[HSE06] Ca₃CuN₂O in P4/mmm, +3% uniaxial strain along [001]: density of states within about 0.2 eV of the Fermi energy = 0.381 states/eV per atom, strain energy per atom = 7.862 meV atom⁻¹, uniaxial tensile stress (negative in compression) = 5.323 GPa
[revTPSS] Pd₄In₃Sn₂Sb in P3m1: density of states within about 0.2 eV of the Fermi energy = 0.348 states/eV per atom